HSE06 hybrid DFT predicts that Fe on Si's site in 4H-SiC (space group P63mc) (4H polytype, charge 0, spin 2, on the hexagonal site of Si, about Cs symmetry, nucleus: C with 3 Si at 1.87 to 1.90 Å and 1 Fe at 1.98 Å, 1.98 Å from the atom with the most spin, mean of 2 alike) has an isotropic ¹³C hyperfine coupling constant of -4.78 MHz, an axial component b of the carbon-13 hyperfine tensor (A∥ = a + 2b) of -3.21 MHz, a spin-up minus spin-down electron count in the atom's Voronoi cell of -0.089 electrons, a spin-up minus spin-down s occupation in the atom's PAW sphere of -0.005 electrons and a p-projected spin magnetization within the atom's PAW sphere of -0.067 electrons. r²SCAN on HSE06 geometries gives the Ti_C defect in cubic diamond (carbon) (charge -1, spin 1/2, about D2d symmetry, nucleus: C with 3 C at 1.49 Å and 1 Ti at 1.85 Å, 1.85 Å from the atom with the most spin, mean of 4 alike) (remark: in a test radical the isotropic part was over 25% off the all-electron value) an isotropic ¹³C hyperfine coupling constant of -10.3 MHz and an axial component b of the carbon-13 hyperfine tensor (A∥ = a + 2b) of 0.89 MHz.